Calculated properties

At the PBEsol level, RbY4BiTe4 (R3m) shows a square-wire resistivity ρ (w = 8 nm, T = 300 K, SOC included) of 56.1 uOhm cm. At the PBEsol level, K3Tc4O12 (Im-3m) shows a square-wire resistivity ρ (w = 8 nm, T = 300 K, SOC included) of 11.1 uOhm cm. At the PBEsol level, TiTa2Re2 (I4/mmm) shows a square-wire resistivity ρ (w = 8 nm, T = 300 K, SOC included) of 17.4 uOhm cm.